Calculated properties

DFT (LDA) run on monoclinic CdHgZn₂P₂BrCl in Cm, no. 8 (remark: doubtful: it includes the strain energy of another functional's geometry) finished: energy of mixing from CdHgZn2P2Br2 and CdHgZn2P2Cl2 in the Pmm2 structure = 1.731 meV/atom